First-principles data

A Ta-on-Si substitution (Ta(Si)) in 4H-SiC (at a cubic (k) Si lattice site, total spin moment 1 μB in the 0 charge state and 2 μB in the -1 charge state) was studied in r2SCAN (remark: one charge would lose its carrier to a band), where its configuration-coordinate difference ΔQ between the q = 0 and q = -1 equilibrium geometries equals 1.96 amu^½ Å and its ΔR_max between charge states 0 and -1 equals 0.13 Å. A Co interstitial defect (Co(i)) in m-HfO2 (μ_tot(q = -2) = 1 μB, μ_tot(q = -3) = 0 μB) was studied in r2SCAN (remark: one charge is never the lowest (negative U); may be a broken-symmetry spin state), where its configuration-coordinate difference ΔQ between the q = -2 and q = -3 equilibrium geometries equals 2.93 amu^½ Å and its ΔR_max between charge states -2 and -3 equals 0.16 Å. Within HSE06, a Ta interstitial defect (Ta(i)) in Si (μ_tot(q = +1) = 2 μB, μ_tot(q = 0) = 1 μB) (remark: the spin is unsure) is found to have a configuration-coordinate difference ΔQ between the q = +1 and q = 0 equilibrium geometries of 1.11 amu^½ Å and a ΔR_max between charge states +1 and 0 of 0.08 Å. Within HSE06, a W-on-Ga substitution (W(Ga)) in gallium nitride (GaN) (μ_tot(q = +3) = 0 μB, μ_tot(q = +2) = 1 μB) is found to have a configuration-coordinate difference ΔQ between the q = +3 and q = +2 equilibrium geometries of 1.41 amu^½ Å and a ΔR_max between charge states +3 and +2 of 0.08 Å.